Simulation summary

We ran r²SCAN on LaBN2 (space group R-3m, rhombohedral) ((10-10) biaxial strain, ε = -1.5%) and found that its relative change in the (10-10) interplanar spacing is 1.322 %.